First-principles data

In-Ga-Zn oxide (amorphous, 1:2:1 metal atomic ratio), O atom (bonded to 3 Ga at 1.86 to 1.91 Å), sample 4, generated by quenching, no defect introduced | HSE06 on r2SCAN geometries (remark: such values missed their lab check; a learned potential made the glass) | C_Q(¹⁷O) 6.36 MHz
gaseous Al(SH)3⁻, doublet, anion of: tris(sulfanyl)aluminium | ωB97X-D3(BJ) | Al–S interatomic distance (central atom to ligand) 2.277 angstrom | minimum bond angle θ(S–Al–S) 103 ° | max. bond angle S-Al-S 111 °
surface-bound (CH3)3CNH2 on aluminum-terminated Al3Ta(110) | detailed balance with unit sticking on r2SCAN+rVV10//rev-vdW-DF2 (remark: the same calculation in rev-vdW-DF2 missed its lab check on binding energies) | log10 k_des (s⁻¹) at 200 °C 4.8 | log10 k_des (s⁻¹) at 300 °C 6.9 | log10 k_des (s⁻¹) at 400 °C 8.4
magnesium oxide, substitutional gallium impurity at the magnesium site, charge -1, atom: Ga with 6 O at 2.30 to 2.32 Å and 8 Mg at 2.96 to 2.97 Å, part of the defect | HSE06 ΔSCF on r2SCAN geometries (remark: such values missed their lab check, which had only other elements) | ΔE_B(Ga 2p) relative to Ga_Mg (q = +1) -2.81 eV
Ti-substituted Pbca HfO2 (antipolar orthorhombic), Ti/(all cations) = 6.25%, coherent with the (111) plane of the polar phase at +1% biaxial strain, in its own most stable orientation, one SQS supercell (Hf30Ti2O64) | LDA (remark: not checked against measurements) | short lattice constant of the pseudocubic cell 4.960 angstrom | pseudocubic lattice parameter b_pc, with a_pc ≤ b_pc ≤ c_pc 5.005 angstrom | largest pseudocubic lattice parameter 5.187 angstrom
single molybdenum adatom on suspended monolayer TaS2 (1H polytype) without defects | r2SCAN+rVV10 on rev-vdW-DF2 geometries (remark: not checked against measurements; a trap on the path costs more to leave; noisy, as this method makes the sheet falsely magnetic) | penetration barrier through the sheet from the landing site 2.41 eV
the gas-phase reaction SeH2 + H2O → SeH(OH) + H2 | transition-state theory on PBE0-D3(BJ) (remark: not checked against measurements; the barrier from the reactants' complex may be much higher) | lg(k′/s⁻¹) at 200 °C and 100 Pa coreactant partial pressure, pseudo-first-order -35.9 | lg(k′/s⁻¹) at 300 °C and 100 Pa coreactant partial pressure, pseudo-first-order -29.0 | lg(k′/s⁻¹) at 400 °C and 100 Pa coreactant partial pressure, pseudo-first-order -24.1
amorphous Ga-Zn-O with Ga:Zn = 2:1, Ga atom (bonded to 4 O at 1.83 to 1.89 Å), sample 2, generated by quenching, no defect introduced | r2SCAN with semicore states (remark: such values missed their lab check; a learned potential made the glass) | C_Q (e²qQ/h) of ⁷¹Ga -14.5 MHz
gas-phase dissociative electron attachment e⁻ + BH2(OEt) → BH2⁻ + OEt | r2SCAN-D4//ωB97X-D3(BJ) (remark: not checked against measurements; a ground state's spin is unsure; a structure keeps a stray imaginary mode) | thermochemical threshold at 0 K 5.17 eV
amorphous HfO2 bearing 6.7 OH groups per square nanometer, surface Hf atom (bonded to 6 O, and to O of the adsorbate; 3.3 Å below the adsorbate-free surface's top heavy atom; one of 2 alike) beside intact adsorbed hexafluoroacetylacetone (enol), at a coverage of 0.84/nm² | HSE06 ΔSCF on r2SCAN+rVV10 geometries (remark: its lab check passed, but had no case like this; one small patch, and a learned potential made the glass; at best metastable, as a reacted form is lower; a bond of the surface opens; less sure for a transition metal in a compound) | Hf 4f7/2 core-level shift with respect to the substrate line 0.53 eV
the aqueous conversion of [Co(C2H8N2)2(H2O)2]²⁺ (octahedral, quartet, ligand bound by 4 amine N) to [Co(C2H8N2)2(H2O)2]²⁺ (octahedral, doublet, ligand bound by 4 amine N), ligand, in any protonation state: ethylenediamine | ωB97M-V/SMD//B3LYP-D4 with 12 explicit outer waters and a learned potential's vibrations (remark: not checked against measurements; unsure by about 10 kJ/mol) | standard-state Gibbs free energy change (25 °C) 7.0 kJ mol⁻¹
α-cristobalite SiO2(101) with 4.9 single Si-OH groups per nm², etch step (*NH)3SiF + H(g) → (*NH)2SiHF + *NH• (H• breaking the Si-N back bond, from the Si side; NH in place of three of the site's O neighbours), A = 1.63 nm² per surface cell | RPBE//r2SCAN+rVV10 (remark: not checked against measurements) | E_ads before reaction (negative = bound) 0.08 eV | E_rxn at the lowest-energy site found, separated reactants → product 1.02 eV